DFT results

[PBE+D3(BJ)] β-GaSe in P63/mmc: electron effective mass = 0.11 m_e [measured: electron mass = 1.6 m_e (hexagonal, along c)]
[PBE] trigonal ScYAl₂O₆ in P3̄m1, -3% biaxial strain in the (0001) plane, other dimensions held (remark: doubtful): electron effective mass = 1.19 m_e
[r2SCAN+rVV10] tetragonal MgGeSn₄O₆ in P4mm: electron effective mass = 0.37 m_e
[r2SCAN+D3(BJ)] trigonal Mo₂SSe₃ in P3m1, -1% biaxial strain in the (0001) plane: electron effective mass = 0.56 m_e
[LDA] rhombohedral Pb₂ZrTiO₆ in R3m, +1% biaxial strain in the (0001) plane, other dimensions held (remark: doubtful): electron effective mass = 1.37 m_e
[LDA] trigonal In₃Al₃PAs₅ in P3m1, +3% biaxial strain in the (0001) plane, other dimensions held (remark: doubtful: the gap is so narrow that the bands may be inverted): electron effective mass = 0.03 m_e
[r2SCAN] tetragonal KLaTi₂O₆ in P4/mmm: electron effective mass = 0.61 m_e
[PBE] cubic K₃Sb in Fm3̄m, at 2 GPa: electron effective mass = 0.18 m_e
[revPBE] NaYGe2O6 in P4/mmm: electron effective mass = 0.21 m_e
[GFN1-xTB (tight binding)] γ-Si₃N₄ in Fd3̄m, +1.6% biaxial strain in the (110) plane, other dimensions held: electron effective mass = 1.01 m_e [measured: Si3N4 (amorphous): electron mass = 0.5 m_e (film, approximate value)]
[PBE] MgSb2O6 in P42/mnm: electron effective mass = 0.20 m_e
[PBE] orthorhombic Mg₄Zn₃O₇ in Imm2: electron effective mass = 0.27 m_e
[PBE] MgMnF4 in P4/mmm: electron effective mass = 0.48 m_e
[PBE] tetragonal GeSi₄C₅ in I4̄m2, +2.4% biaxial strain in the (001) plane: electron effective mass = 0.34 m_e
[PBE] rhombohedral Zn₂SnGeO₆ in R3: electron effective mass = 0.19 m_e
[PBE] Na2CO3 in C2/m, -1.5% biaxial strain in the (001) plane: electron effective mass = 0.62 m_e
[PBE] rhombohedral La₄Hf₃O₁₂ in R3̄: electron effective mass = 1.98 m_e
[PBE] trigonal YLuO₃ in P3m1: electron effective mass = 0.45 m_e
[PBEsol] PbTiO2Se in P4mm (remark: doubtful): electron effective mass = 0.83 m_e
[AM05] TiSiO4 in F-43m: electron effective mass = 3.66 m_e
[PBE] cubic perovskite PbTiO₃ (remark: doubtful): electron effective mass = 0.66 m_e
[RPBE+U] calcite-type InBO₃ in R3̄c: electron effective mass = 0.45 m_e
[mBJ] trigonal HgZnSe₂ in P3m1: electron effective mass = 0.11 m_e
[PBEsol] monoclinic Y₂In₃BN₆ in Cm: electron effective mass = 0.15 m_e